- Ag2NiF4 in Pbam, at 300 K: r²SCAN+U median group speed of heat-carrying modes in the direction of best heat conduction 1.5 km/s, median relaxation time of heat-carrying phonons along the highest-κ direction 0.96 ps
- rock-salt MgS in Fm-3m, electrons: HSE06+SOC Seebeck coefficient (1e+18 cm⁻³ doping, 900 K) -597 μV K⁻¹, Seebeck coefficient (1e+19 cm⁻³ doping, 900 K) -400 μV K⁻¹, Seebeck coefficient (1e+20 cm⁻³ doping, 900 K) -210 μV K⁻¹, Seebeck coefficient (1e+21 cm⁻³ doping, 900 K) -71 μV K⁻¹
- monoclinic BaUTe₄ in C2/m, #12, evaluated at temperature T = 600 K: r²SCAN+rVV10 50% quantile of the κL-weighted phonon frequency distribution 33 cm^-1, 90% quantile of the κL-weighted phonon frequency distribution 87 cm^-1
- monoclinic Cr₂VS₄ in C2/m, #12: r2SCAN distance between the nearest chromium and sulfur atoms 2.36 Å, distance between the nearest vanadium and sulfur atoms 2.47 Å